DFT results

According to B2GP-PLYP-D3(BJ)//ωB97X-D3(BJ), the gas-phase ion-pair formation e⁻ + CrOCl4 → CrCl4⁺ + O⁻ + e⁻ (remark: not checked against measurements; spin-contaminated) has a thermochemical threshold energy at 0 K of 10.55 eV.
According to PBE0-D3(BJ)//ωB97X-D3(BJ), the gas-phase dissociative ionization e⁻ + SnCp → Sn⁺ + Cp + 2 e⁻ (remark: not checked against measurements) has a thermochemical threshold energy at 0 K of 9.55 eV.
At the r²SCAN-D4//ωB97X-D3(BJ) level, the gas-phase dissociative ionization e⁻ + Mn(OAc) → Mn⁺ + OAc + 2 e⁻ (remark: not checked against measurements) shows a thermochemical threshold energy at 0 K of 10.88 eV.
According to CCSD(T)//ωB97X-D3(BJ), the gas-phase ionizing electron–C2F3Br collision yielding F + CFBrCF⁺ + 2e with the ion in a rearranged structure (parent molecule: bromotrifluoroethylene) (remark: a ground state's spin is unsure) has a thermochemical threshold energy at 0 K of 14.93 eV.
According to ωB97M-V//ωB97X-D3(BJ), the gas-phase electron-impact dissociative ionization e + GaH2(NH2) → GaH2⁺ + NH2 + 2e (remark: not checked against measurements) has a thermochemical threshold energy at 0 K of 10.92 eV.
At the r²SCAN-D4//ωB97X-D3(BJ) level, the gas-phase dissociative ionization e⁻ + Mo(PhEt)(CO)3 → Mo(PhEt)(CO)2⁺ + CO + 2 e⁻ (PhEt: ethylbenzene) (remark: not checked against measurements) shows a thermochemical threshold energy at 0 K of 9.27 eV.
At the B2GP-PLYP-D3(BJ)//ωB97X-D3(BJ) level, the ionizing collision of an electron with a free PI2 molecule producing PI + I⁺ + 2e (remark: not checked against measurements) shows a thermochemical threshold energy at 0 K of 12.27 eV.
According to r²SCAN-D4//ωB97X-D3(BJ), the gas-phase dissociative ionization e⁻ + BMeBr2 → BMeBr + Br⁺ + 2 e⁻ (remark: not checked against measurements) has a thermochemical threshold energy at 0 K of 16.10 eV.
According to ωB97M-V//ωB97X-D3(BJ), Cl atom elimination from WOCl3 upon gas-phase electron capture to leave the WOCl2⁻ anion (remark: not checked against measurements) has a thermochemical threshold energy at 0 K of 1.72 eV.
At the r²SCAN-D4//ωB97X-D3(BJ) level, the gas-phase electron-impact dissociative ionization e + MoCl2(CO)2 → MoCl2(CO)⁺ + CO + 2e (remark: not checked against measurements) shows a thermochemical threshold energy at 0 K of 10.27 eV.
At the ωB97M-V//ωB97X-D3(BJ) level, the gas-phase ion-pair formation e⁻ + SiCpH3 → SiH3⁺ + Cp⁻ + e⁻ (remark: not checked against measurements) shows a thermochemical threshold energy at 0 K of 9.20 eV.
At the ωB97M-V//ωB97X-D3(BJ) level, dissociative ionisation of gas-phase C2F2 by electron impact, giving CF⁺, neutral CF and 2 outgoing electrons (parent molecule: difluoroacetylene) shows a thermochemical threshold energy at 0 K of 13.97 eV.
At the r²SCAN-D4//ωB97X-D3(BJ) level, the gas-phase dissociative ionization e⁻ + Hf(SiH3)(OMe)3 → Hf(SiH3)(OMe)2⁺ + OCH3 + 2 e⁻ (remark: not checked against measurements) shows a thermochemical threshold energy at 0 K of 11.29 eV.
According to CCSD(T)//ωB97X-D3(BJ), the gas-phase dissociative ionization e⁻ + AsO2Br → AsO2 + Br⁺ + 2 e⁻ (remark: not checked against measurements) has a thermochemical threshold energy at 0 K of 13.79 eV.
According to ωB97M-V//ωB97X-D3(BJ), the gas-phase dissociative ionization e⁻ + Rh(CO)4 → Rh(CO)3 + CO⁺ + 2 e⁻ (remark: not checked against measurements) has a thermochemical threshold energy at 0 K of 15.04 eV.
According to PBE0-D3(BJ)//ωB97X-D3(BJ), the gas-phase ion-pair formation e⁻ + BF3(py) → BF3⁻ + pyridine⁺ + e⁻ (py: pyridine) (remark: not checked against measurements) has a thermochemical threshold energy at 0 K of 10.40 eV.